Calculated properties

As_N–Vac_Ga in GaN (gallium(III) nitride) (net spin 0 μB at charge -1 and 1 μB at charge -2) was studied in HSE (remark: the same atoms are lower as another defect; one charge is never the lowest (negative U); such values missed their lab check), where its full width at half maximum of the emission band at 0 K for hole capture at charge -2 equals 0.36 eV.

the decomposition of adsorbed Al(acac)Cl2 to adsorbed AlCl2 and an adsorbed acetylacetonate ligand on the Al/Rh-terminated (110) surface of RhAl (acac: acetylacetonate) was studied in RPBE//rev-vdW-DF2 (remark: this method puts whole depositions too far uphill), where its ΔE_rxn (species adsorbed separately) equals 0.33 eV.

A B atom (in BH2; bonded to 2 H, and to 4 Mo of the surface) of the adsorbed product of the step BH3 → BH2* + H* on uncovered (110) face of molybdenum (coverage 0.89 per nm²) was studied in r2SCAN ΔSCF on r2SCAN+rVV10 geometries (remark: not checked against measurements; the product may have lower forms), where its ΔE_B(B 1s) relative to B bound to 3 H in BH3(g), with the adsorbate-free work function φ added to the Fermi-referenced E_B equals -5.12 eV, its initial-state B 1s CLS vs B bonded to 3 H in BH3(g), after adding Φ of the adsorbate-free surface equals 0.24 eV and its screening contribution to the B 1s binding energy shift with respect to B bound to 3 H in gaseous BH3, with the work function of the adsorbate-free surface added equals -5.36 eV.

interstitial F at the coincidence interface of tetragonal MoSi2(110) with β-Si3N4(0001) (one solute atom per 0.53 nm², matched at 3:1 surface cells, rotated by 29.9°, Si3N4 strained by 3.1% and 2.8%) was studied in r²SCAN (remark: this method missed its lab check; an idealized interface, with no sites tried inside the Si3N4; the fracture surfaces are metastable; includes a transfer of charge that parted faces wouldn't have), where its change in Griffith work of interfacial separation per solute atom (Rice-Wang, negative if embrittling), solute on the Si3N4 fracture surface equals -1.76 eV and its areal change in work of separation caused by the solute (negative if embrittling), solute on the Si3N4 fracture surface equals -0.53 J m-2.

Within r2SCAN+rVV10, Gd,Ti-codoped polar orthorhombic (Pca2_1) ZrO2 with Gd on 6.25% and Ti on 3.12% of the cation sites and compensating vacancies on 1.56% of the O sites (stress-free, one quasi-random Zr29Gd2TiO63 cell, uniform polarization reversal with oxygen crossing the cation planes, through Pbcm) (remark: this method missed its lab check; real films switch at far lower fields) is found to have an intrinsic coercive field for forward switching, from the steepest slope of the energy path of 13.3 MV/cm and an intrinsic coercive field from max. dE/dP along the path, backward switching of 14.3 MV/cm.

Within PBEsol (partly with r2SCAN force constants) + T-matrix and Boltzmann transport, W_Si in zincblende carborundum (charge +2, no free-carrier scattering, 1e20 defects/cm³) (remark: the same calculation in r2SCAN missed its lab check on dopants that give free carriers; the defect's scattering is probably a little low; from a small supercell, whose images affect the defect strongly) is found to have a lattice thermal conductivity at room temperature with defect scattering from force-constant changes only of 312 W/m·K.

Within HSE, an O vacancy near where SiO2 meets the (11-20) face of 4H-SiC (3.0 Å into the amorphous SiO2 from interface 2, at a site bonded to 2 Si) (remark: one site in one model; this method missed its lab check) is found to have an isotropic HFCC (29Si) of the atom with the largest spin population, charge state +1 of -276.9 MHz.

Within r2SCAN with semicore states, a Zn atom (bonded to 4 O at 1.87 to 2.12 Å) in a-InGaZnO4 (cooling rate 3 K/ps) (defect-free, quenched sample 5) (remark: such values missed their lab check; a learned potential made the glass) is found to have a nuclear quadrupole coupling constant C_Q of ⁶⁷Zn of 30.7 MHz.

Within ωB97M-V/SMD//B3LYP-D4, the oxidative attack of peracetic acid on the Si–Sn bond of SiH2(OH)–SnH3 (a cluster mimicking SiGeSn) in aqueous medium (3 further explicit waters, etchant at 1 mol/L, multistep oxidation) (remark: this method missed its lab check; the change with temperature is unreliable) is found to have an effective activation Gibbs energy at 80 °C (maximum rise above the lowest preceding minimum, reactants included) of 83.8 kJ mol⁻¹ and a per-bond log10 TST rate (rate in s⁻¹) for 1 M etchant at T = 80 °C of 0.5.

P on Si's site in β-Si3N4 (P63/m) (charge 0, spin 1/2, about C1 symmetry, nucleus: N with 1 P at 1.67 Å and 2 Si at 1.74 to 1.76 Å, 1.67 Å from the atom with the most spin) was studied in r2SCAN on HSE06 geometries (remark: this charge is never the stable one), where its ¹⁴N nuclear quadrupole coupling constant equals -2.43 MHz and its spin density integrated over the atom's Voronoi cell equals 0.096 electrons.

Within ωB97M-V/SMD//B3LYP-D4, the aqueous cleavage of the W-O bond of WO2(OH)-OWO2OH (a cluster model of WO3) by HF with H3O⁺ (3 further explicit waters, etchant at 1 mol/L, its parts already together, a path on which the metal first binds the new group) (remark: this method missed its lab check; the change with temperature is unreliable; the metal has fewer neighbors than in many solids, so may react far more easily than its film; the metal may hold too few waters; ωB97M-V's barriers on metals are below measured ones; forms with a further bridge, which can be much lower, were left out) is found to have an effective activation Gibbs energy at 80 °C (maximum rise above the lowest preceding minimum, reactants included) of 49.4 kJ mol⁻¹ and a common logarithm of the transition-state theory (TST) rate per bond per second with 1 molar pre-associated etchant at 80 °C of 5.6.

Within HSE06 on r2SCAN geometries, an In atom (bonded to 6 O at 2.13 to 2.29 Å) in In-Ga-Zn oxide (amorphous, 3:2:1 metal atomic ratio) (defect-free, quenched sample 2) (remark: such values missed their lab check, which had only other elements; a learned potential made the glass) is found to have a C_Q(¹¹⁵In) of 149 MHz.

dissociative electron attachment to gas-phase HfCl3(NC4H8) forming NC4H8⁻ and HfCl3 (ligand: pyrrolidino) was studied in PBE0-D3(BJ)//ωB97X-D3(BJ) (remark: not checked against measurements), where its 0 K thermochemical threshold energy equals 3.66 eV.

gaseous NiFCl (name: chlorofluoronickel) was studied in binary-encounter-Bethe (BEB) theory on Hartree-Fock orbitals with an ωB97M-V threshold (remark: not checked against measurements; Hartree-Fock's electronic state may differ from DFT's), where its Maxwell-averaged electron ionisation rate coefficient ⟨σv⟩ at T_e = 2 eV equals 7.2e-17 m³/s, its Maxwell-averaged electron ionisation rate coefficient ⟨σv⟩ at T_e = 3 eV equals 7.9e-16 m³/s, its Maxwell-averaged electron ionisation rate coefficient ⟨σv⟩ at T_e = 5 eV equals 6.4e-15 m³/s and its Maxwell-averaged electron ionisation rate coefficient ⟨σv⟩ at T_e = 10 eV equals 3.8e-14 m³/s.

Within r2SCAN+rVV10, SiMe3(NMe2) adsorbed on bare TiN(100) (coverage 0.86 per nm², intact) is found to have an E_def(surface) of 0.09 eV, an energy cost of distorting the adsorbate from its free geometry to its adsorbed geometry of 0.29 eV, an interaction energy of the deformed adsorbate and surface of -1.59 eV and a nonlocal dispersion contribution to the adsorption energy of -0.67 eV.

Within CCSD(T)//ωB97X-D3(BJ), the dissociation of HfF4 into HfF3 and F in the gas phase (remark: not checked against measurements) is found to have a dissociation energy at 0 K of 6.95 eV.